Calculated properties

formula, symmetry, system, theory, remark, result
Be₂Zn₅S₇, R3m, -, PET-OMAD-S (machine-learned potential), -, heat of formation -0.87 eV/atom
GST124, R-3m, +4.5% (0001) biaxial strain, DFT-PBEsol, doubtful, strain energy 14.91 meV per atom
HfTiV₂N₄, Pmm2, -, PET-OMat-S (machine-learned potential), -, V/N 9.9 Å3/atom
Sn₃HfS₃Se₅, P3m1, +1% (0001) biaxial strain, vdW-DF2, -, calculated lowest direct band-gap energy E_dir 1.147 eV